Y7FeI12 in R-3, #148 by r²SCAN+rVV10 -> average volume per atom 36.4 Å3/atom
GdFeB4 in Cmmm, #65 by r2SCAN meta-GGA -> D_calc 7.27 g/cc, E_compound − E_competing phases -2 meV atom⁻¹, atomisation energy per atom 6.12 eV per atom, total DOS at the Fermi energy 0.18 per eV per atom